Computed values

Q: What does DD-r²SCANH give for NaBeP (space group #187)?
A: The calculated electronic band gap is 1.73 eV.